Simulation summary

Formula, Symmetry, Method, Result, experiment
tin(II) tungstate (SnWO₄), #14, HSE06, calculated lowest direct bandgap 3.16 eV, "SnWO4 (β (cubic), P213): band gap 2.7 eV (direct, approximate)"
MgPt2ZnH, P4/mmm, PBE, magnetization M 0.00 μB per atom, -